* SnAgGe2Te4 in P2/m, No. 10: r²SCAN ΔH_f -0.08 eV per atom
* Co5MoSi4 in P4/mmm, No. 123: MS-B86bl (remark: doubtful) ΔH_f -0.41 eV per atom
* In3Se2S in P3m1, No. 156: rev-vdW-DF2 calculated bandgap energy 0.28 eV
* CuIn4AlO8 in F-43m: BEEF-vdW (remark: doubtful: the average over energy may be far from the value at the Fermi level itself, and can even change the other way) spin polarization around the Fermi energy -22.99 %
* NbNa2CsSe4 in I-42m, No. 121: LDA ΔH_f -0.99 eV per atom
* NbHf4N4 in I4/m, No. 87: PET-MAD-S 1.6 (machine-learned potential) volume 12.6 A^3/atom
* Hg2Mg3STe4 in R3m, No. 160: GGA-PBEsol lowest zone-center optical phonon frequency (negative if imaginary) 15.73 1/cm
* Cr7Ge in Pm-3, No. 200, under biaxial strain of -2% in the (111) plane: HISS volume 11.2 A^3/atom